Within PET-OMat-S (machine-learned potential), tetragonal Co5AlSi4 (P4/mmm) (remark: without LO-TO splitting) is found to have a top zone-centre optical mode of 365 cm^-1. tetragonal AgPS2 (P4mm) was studied in PBEsol+D3(BJ), where its lowest optical phonon frequency at Γ (imaginary shown as negative) equals -193.6 cm^-1. triclinic Zr3GeP (P-1) was studied in HSE06, where its D(E) averaged from about 0.4 eV below to about 0.4 eV above E_F equals 0.443 states/eV per atom. Within PET-OMat-S+D3(BJ) (machine-learned potential), trigonal Cd3Zn3SSe5 (P3m1) is found to have an elastic stiffness coefficient c44 of 16.13 GPa, a Poisson's ratio (Voigt–Reuss–Hill average) of 0.348, a polycrystalline longitudinal elastic wave velocity v_l of 3.896 km s⁻¹, a speed of sound (shear waves, polycrystal) of 1.882 km s⁻¹ and a θ_D from elastic constants of 215.3 K. LaMnAl6 (P4/mmm) (spins alternating (001) planes) was studied in HSE06 (remark: doubtful: it includes the strain energy of another functional's geometry), where its total energy relative to the ferromagnetically initialized calculation equals 1.81 meV per Mn atom. Within MACE-MPA-0 (machine-learned potential), tetragonal TaPd6Sb (P4/mmm) is found to have a bulk elastic modulus of 152 GPa. Within PBEsol, TiTaFeNi (F-43m) is found to have a volume of 13 Å³/atom. Within PBEsol, K2AlGaSe4 (P1) is found to have a conduction-band effective mass of 0.28 m_0.